Compound	Symmetry	Functional	Direct optical absorption onset E_onset at 1 μm⁻¹ [eV]	Calculated absorption threshold measured from the band-gap energy [eV]	Direct optical absorption onset E_onset at 10 μm⁻¹ [eV]	Optical absorption coefficient for vertical transitions at a wavelength of 589 nm [per μm]	Ideal solar cell efficiency for a 0.5 μm thick absorber with direct absorption only [%]
rhombohedral Cs₂LiMo₃F₁₂	R3̄m, no. 166	r2SCAN+U shifted to the HSE06 gap	4.40	0.89	7.51	0.00	0.0
triclinic PbC₄NH₅S₂	P1̄, no. 2	r2SCAN shifted to the HSE06 gap	3.15	0.22	3.29	0.00	2.8
monoclinic CsNaTlBr₃	P2₁/m, no. 11	r2SCAN shifted to the HSE06 gap + spin-orbit coupling	3.95	0.16	4.24	0.00	0.1
monoclinic AgPuBr₄	C2/m, no. 12	r2SCAN+rVV10 shifted to the HSE06 gap	3.20	0.40	5.18	0.00	2.9
TlNiAlF6	P312	r2SCAN+U shifted to the HSE06 gap	6.01	0.20	6.65	0.00	0.0
squaric acid (C₄H₂O₄)	-	r2SCAN+rVV10 shifted to the HSE06 gap	4.40	0.29	4.69	0.00	0.0
monoclinic FrTi₂Cl₇	P2₁/m, no. 11	r2SCAN+U+rVV10 shifted to the HSE06 gap	2.82	0.00	4.60	0.00	3.2
orthorhombic Y₃VO₆	Cmc2₁, no. 36	r2SCAN+U shifted to the HSE06 gap	3.19	0.01	5.27	0.00	1.5
orthorhombic NaAlOS	Pmc2₁, no. 26	r2SCAN shifted to the HSE06 gap	5.17	0.46	5.93	0.00	0.0
triclinic C₁₀H₁₈Cl₄CoN₂O₂	P1̄, no. 2	r2SCAN+rVV10 shifted to the HSE06 gap	4.59	0.01	6.45	0.00	0.0
tetragonal NaCuO	I4/mmm, no. 139	r2SCAN shifted to the HSE06 gap	2.82	0.13	4.01	0.00	6.4
CsKIn2I8	R-3	r2SCAN+rVV10 shifted to the HSE06 gap	3.48	0.02	3.78	0.00	1.3
CeNiNpO6	P-31c	r2SCAN+U shifted to the HSE06 gap	3.16	0.26	3.34	0.00	2.8
rhombohedral Bi₆WO₁₂	R3̄, no. 148	r2SCAN shifted to the HSE06 gap	3.72	0.31	3.91	0.00	0.5
monoclinic Al₂O₃	C2/c, no. 15	r2SCAN shifted to the HSE06 gap	6.76	0.45	8.28	0.00	0.0
SrAl2O(BO3)2	R-3c	r2SCAN shifted to the HSE06 gap	6.78	0.35	8.32	0.00	0.0
C17H14Cl2O4	P-1	r2SCAN+rVV10 shifted to the HSE06 gap	5.04	0.04	5.17	0.00	0.0
rhombohedral RbNpF₆	R3̄, no. 148	r2SCAN shifted to the HSE06 gap	6.36	2.84	6.67	0.00	0.1
C6H18CaN2O7	C2/c	r2SCAN+rVV10 shifted to the HSE06 gap	7.11	0.61	7.69	0.00	0.0
KLiNp2Cl8	P-1	r2SCAN+rVV10 shifted to the HSE06 gap	3.41	0.07	3.87	0.00	1.6
rhombohedral KLi₂TlF₆	R3, no. 146	r2SCAN shifted to the HSE06 gap	5.26	0.34	5.67	0.00	0.0
tetragonal Li₂SrTiS₄	I4̄2m, no. 121	r2SCAN shifted to the HSE06 gap	3.11	0.17	3.51	0.00	3.3
monoclinic TlAsBr₄	C2/c, no. 15	r2SCAN+rVV10 shifted to the HSE06 gap	2.91	0.14	3.16	0.00	5.3
monoclinic C₁₂H₁₄O₄Zn	Cc, no. 9	r2SCAN+rVV10 shifted to the HSE06 gap	6.41	0.05	6.94	0.00	0.0
orthorhombic Cr₂SiO₄	Fddd, no. 70	r2SCAN+U shifted to the HSE06 gap	4.22	0.28	5.35	0.00	0.0
CdGaCl5	C2/c	r2SCAN+rVV10 shifted to the HSE06 gap	4.46	0.34	5.44	0.00	0.0
tetragonal Cs₂SrH₄	I4/mmm, no. 139	r2SCAN+rVV10 shifted to the HSE06 gap	3.84	0.00	4.51	0.00	0.2
monoclinic C₁₀H₂₄Br₂GeP₂	C2/c, no. 15	r2SCAN+rVV10 shifted to the HSE06 gap	4.61	0.03	4.65	0.00	0.0
orthorhombic TlCaBrCl₂	Cmcm, no. 63	r2SCAN+rVV10 shifted to the HSE06 gap	4.78	0.04	5.45	0.00	0.0
monoclinic NaLiTl₂F₈	P2/m, no. 10	r2SCAN shifted to the HSE06 gap	4.72	0.65	5.01	0.00	0.0
triclinic C₉H₉Cl₃	P1̄, no. 2	r2SCAN+rVV10 shifted to the HSE06 gap	4.99	0.05	5.02	0.00	0.0
monoclinic Ca₂VO₃(AsO₄)	Cm, no. 8	r2SCAN shifted to the HSE06 gap	5.40	0.12	5.47	0.00	0.0